DFT results

LaZnFeSnO6 [Pc, monoclinic]
functional: r2SCAN+U and HSE06
static k value: 18.7